Calculated properties

Q: What does MACE-MPA-0 (machine-learned potential) give for two-layer pseudowollastonite (CaO3Si) in #15 (+1% biaxial strain in the (001) plane)?
A: The energy relative to the unstrained structure is 0.886 meV/atom and the ⟨σ∥⟩ (tension positive) is 1.017 GPa.